According to r2SCAN shifted to the HSE06 gap, Ca2BiGaO6 (P21/c) has a RI (long-wavelength limit) of 2.14, an optical dielectric constant of 4.58, a real part of the complex refractive index at 589 nm of 2.26, a long-wavelength birefringence of 0.009, a double refraction for 589 nm light of 0.012 and a νd of 9.8. According to r2SCAN shifted to the HSE06 gap, rhombohedral RhGaO3 (R-3) has a RI (long-wavelength limit) of 2.38, an optical dielectric constant of 5.67, a real part of the complex refractive index at 589 nm of 2.49, a long-wavelength birefringence of 0.051, a double refraction for 589 nm light of 0.079 and a νd of 15. According to r2SCAN shifted to the HSE06 gap, K4PbO4 (P-1) has a RI (long-wavelength limit) of 1.75, an optical dielectric constant of 3.05, a real part of the complex refractive index at 589 nm of 1.81, a long-wavelength birefringence of 0.049, a double refraction for 589 nm light of 0.055 and a νd of 13. At the r2SCAN shifted to the HSE06 gap level, Na2Li6PtO6 (R-3) shows a RI (long-wavelength limit) of 1.92, an optical dielectric constant of 3.69, a real part of the complex refractive index at 589 nm of 1.98, a long-wavelength birefringence of 0.097, a double refraction for 589 nm light of 0.115 and a νd of 22. At the r2SCAN+rVV10 shifted to the HSE06 gap level, Na3Bi2NpSe6 (C2/m) shows a RI (long-wavelength limit) of 2.73, an optical dielectric constant of 7.46, a real part of the complex refractive index at 589 nm of 2.98, a long-wavelength birefringence of 0.166, a double refraction for 589 nm light of 0.223 and a photon energy at which the direct absorption coefficient reaches 1 μm⁻¹ of 2.61 eV. At the r2SCAN+rVV10 shifted to the HSE06 gap level, monoclinic C3H7ClOSn (P21/c) shows a RI (long-wavelength limit) of 1.80, an optical dielectric constant of 3.22, a real part of the complex refractive index at 589 nm of 1.84, a long-wavelength birefringence of 0.044, a double refraction for 589 nm light of 0.054 and a νd of 25. According to r2SCAN+rVV10 shifted to the HSE06 gap, monoclinic TcAg3Cl7 (Cm) has a RI (long-wavelength limit) of 2.22, an optical dielectric constant of 4.94, a real part of the complex refractive index at 589 nm of 2.61, a long-wavelength birefringence of 0.036, a double refraction for 589 nm light of 0.281 and a photon energy at which the direct absorption coefficient reaches 1 μm⁻¹ of 2.17 eV. At the r2SCAN+rVV10 shifted to the HSE06 gap level, orthorhombic CrAsSe3 (Pnma) shows a RI (long-wavelength limit) of 3.50, an optical dielectric constant of 12.3, a real part of the complex refractive index at 589 nm of 4.21, a long-wavelength birefringence of 0.202, a double refraction for 589 nm light of 0.568 and a photon energy at which the direct absorption coefficient reaches 1 μm⁻¹ of 1.40 eV. At the r2SCAN+rVV10 shifted to the HSE06 gap level, triclinic C31H26N2O4S2 (P1) shows a RI (long-wavelength limit) of 1.97, an optical dielectric constant of 3.90, a long-wavelength birefringence of 0.370, a double refraction for 589 nm light of 1.476, a photon energy at which the direct absorption coefficient reaches 1 μm⁻¹ of 1.71 eV and a computed absorption onset energy minus bandgap of 0.01 eV. At the r2SCAN shifted to the HSE06 gap level, monoclinic CsCrUO6(OH)·H2O (P21/c) shows a RI (long-wavelength limit) of 1.83, an optical dielectric constant of 3.36, a real part of the complex refractive index at 589 nm of 1.89, a long-wavelength birefringence of 0.029, a double refraction for 589 nm light of 0.017 and a νd of 19. At the r2SCAN+rVV10 shifted to the HSE06 gap level, orthorhombic ScLiCs2As2 (Ibam) shows a RI (long-wavelength limit) of 2.51, an optical dielectric constant of 6.32, a real part of the complex refractive index at 589 nm of 2.95, a long-wavelength birefringence of 0.184, a double refraction for 589 nm light of 0.521 and a photon energy at which the direct absorption coefficient reaches 1 μm⁻¹ of 2.24 eV. At the r2SCAN+U+rVV10 shifted to the HSE06 gap level, rhombohedral ZnMn3O7·3H2O (R-3) shows a RI (long-wavelength limit) of 2.13, an optical dielectric constant of 4.56, a real part of the complex refractive index at 589 nm of 2.22, a long-wavelength birefringence of 0.219, a double refraction for 589 nm light of 0.256 and a νd of 17. At the r2SCAN shifted to the HSE06 gap level, trigonal TbSmO2Se (P3m1) shows a RI (long-wavelength limit) of 2.25, an optical dielectric constant of 5.07, a real part of the complex refractive index at 589 nm of 2.33, a long-wavelength birefringence of 0.036, a double refraction for 589 nm light of 0.037 and a νd of 23. According to r2SCAN+rVV10 shifted to the HSE06 gap, monoclinic In2Cd3F8 (C2/m) has a RI (long-wavelength limit) of 1.78, an optical dielectric constant of 3.16, a real part of the complex refractive index at 589 nm of 1.88, a long-wavelength birefringence of 0.032, a double refraction for 589 nm light of 0.037 and a photon energy at which the direct absorption coefficient reaches 1 μm⁻¹ of 2.76 eV. According to r2SCAN+U shifted to the HSE06 gap, tetragonal HfNiAsO6 (P42nm) has a RI (long-wavelength limit) of 2.68, an optical dielectric constant of 7.21, a real part of the complex refractive index at 589 nm of 2.88, a long-wavelength birefringence of 0.309, a double refraction for 589 nm light of 0.493 and a photon energy at which the direct absorption coefficient reaches 1 μm⁻¹ of 1.65 eV. According to r2SCAN+rVV10 shifted to the HSE06 gap, ice XI (dihydrogen monoxide) has a RI (long-wavelength limit) of 1.34, an optical dielectric constant of 1.79, a real part of the complex refractive index at 589 nm of 1.34, a long-wavelength birefringence of 0.002, a double refraction for 589 nm light of 0.002 and a νd of 83. Experiment gives H2O (ice I, P63/mmc) an electronic permittivity of 1.72 (243 K, square of optical refractive index). Experiment gives H2O (ice, P63/mmc) a refractive index of 1.313 (at 589 nm). Experiment gives H2O (ice, hexagonal, P63/mmc) a size of the birefringence of 0.0014 (at 589 nm). According to r2SCAN shifted to the HSE06 gap, triclinic Ag3FrF6 (P1) has a RI (long-wavelength limit) of 2.23, an optical dielectric constant of 4.95, a real part of the complex refractive index at 589 nm of 2.91, a long-wavelength birefringence of 0.775, a double refraction for 589 nm light of 1.676 and a photon energy at which the direct absorption coefficient reaches 1 μm⁻¹ of 2.24 eV. At the r2SCAN+rVV10 shifted to the HSE06 gap level, C12H10FN3O (P21) shows a RI (long-wavelength limit) of 1.91, an optical dielectric constant of 3.66, a real part of the complex refractive index at 589 nm of 2.08, a long-wavelength birefringence of 0.242, a double refraction for 589 nm light of 0.383 and a νd of 5.0. At the r2SCAN+rVV10 shifted to the HSE06 gap level, rhombohedral NpRbSeS (R3m) shows a RI (long-wavelength limit) of 2.41, an optical dielectric constant of 5.80, a real part of the complex refractive index at 589 nm of 2.76, a long-wavelength birefringence of 0.374, a double refraction for 589 nm light of 0.785 and a photon energy at which the direct absorption coefficient reaches 1 μm⁻¹ of 1.66 eV. At the r2SCAN shifted to the HSE06 gap level, BaCmSi4N7 (P63mc) shows a RI (long-wavelength limit) of 2.18, an optical dielectric constant of 4.77, a real part of the complex refractive index at 589 nm of 2.24, a long-wavelength birefringence of 0.009, a double refraction for 589 nm light of 0.011 and a νd of 32. At the r2SCAN+rVV10 shifted to the HSE06 gap level, Ba2OTe (P4/nmm) shows a RI (long-wavelength limit) of 2.21, an optical dielectric constant of 4.87, a real part of the complex refractive index at 589 nm of 2.34, a long-wavelength birefringence of 0.053, a double refraction for 589 nm light of 0.089 and a photon energy at which the direct absorption coefficient reaches 1 μm⁻¹ of 2.84 eV. According to r2SCAN shifted to the HSE06 gap + spin-orbit coupling, tetragonal Rb2N3I (P4/mbm) has a RI (long-wavelength limit) of 1.77, an optical dielectric constant of 3.13, a real part of the complex refractive index at 589 nm of 1.81, a long-wavelength birefringence of 0.190, a double refraction for 589 nm light of 0.212 and a νd of 29. According to r2SCAN shifted to the HSE06 gap, monoclinic Ba3O6P (Cm) has a RI (long-wavelength limit) of 1.84, an optical dielectric constant of 3.39, a real part of the complex refractive index at 589 nm of 2.11, a long-wavelength birefringence of 0.384, a double refraction for 589 nm light of 0.975 and a photon energy at which the direct absorption coefficient reaches 1 μm⁻¹ of 2.42 eV. At the r2SCAN shifted to the HSE06 gap level, triclinic K4P4O12·2H2O (P-1) shows a RI (long-wavelength limit) of 1.49, an optical dielectric constant of 2.23, a real part of the complex refractive index at 589 nm of 1.50, a long-wavelength birefringence of 0.013, a double refraction for 589 nm light of 0.014 and a νd of 83.